DFT results

Within r2SCAN+D3(BJ)-ATM+SOC, O substituting for N (site 1 of 3) in TaNb6C2N5 (P-6m2) (6.67% O) is found to have a N(E) within ~0.4 eV of E$_{F}$ of 0.324 states/eV per atom.